We ran r2SCAN+rVV10 on orthorhombic PdCs2Sb2 (space group Cmcm, orthorhombic) and found that its magnetization M is 0.00 μB/atom.

We ran r2SCAN+rVV10 on orthorhombic Pd3Ca4H9 (space group Immm, orthorhombic) and found that its magnetization M is 0.00 μB/atom.

We ran r2SCAN+rVV10 on triclinic ordered PdBr0.5Cl1.5 (space group P1, triclinic) and found that its magnetization M is 0.00 μB/atom.

We ran r2SCAN+rVV10 on rhombohedral Au3RbCs2P2 (space group R-3m, rhombohedral) and found that its magnetization M is 0.00 μB/atom.

When KAlO2 (space group Ima2) is calculated with DFT (r2SCAN), the magnetization M is 0.00 μB/atom.

When orthorhombic CuLaPbS3 (space group Cmcm, orthorhombic) is calculated with r2SCAN+rVV10, the magnetization M is 0.00 μB/atom.

We ran DFT (PBE) on LiMgSn4 (space group P4/mmm) and found that its magnetization M is 0.00 μB/atom.

We ran DFT (r2SCAN) on monoclinic ordered In0.5Al0.5As0.25P0.75 (space group Pc, monoclinic) and found that its magnetization M is 0.00 μB/atom.

When trigonal BaAg2Se2 (space group P-3m1, trigonal) is calculated with r2SCAN+rVV10, the magnetization M is 0.00 μB/atom.

We ran r2SCAN+rVV10 on hexagonal SrO (space group P6_3/mmc, hexagonal) and found that its magnetization M is 0.00 μB/atom.

We ran r2SCAN+rVV10 on Li2SrBi2 (space group P4/nmm) and found that its magnetization M is 0.00 μB/atom.

When tetragonal CoF2 (space group P4_2/mnm, tetragonal) is calculated with r2SCAN+U, the magnetization M is 0.00 μB/atom.

When monoclinic La2C2I (space group C2/c, monoclinic) is calculated with r2SCAN+rVV10, the magnetization M is 0.00 μB/atom.

When monoclinic Zr2SiSb3 (space group P2_1/m, monoclinic) is calculated with DFT (PBEsol), the magnetization M is 0.00 μB/atom.

When NaIrSnH6 (space group F-43m) is calculated with DFT (r2SCAN), the magnetization M is 0.00 μB/atom.

When rhombohedral ordered Na0.5Li0.5NbO3 (space group R3, rhombohedral) is calculated with r2SCAN+rVV10, the magnetization M is 0.00 μB/atom.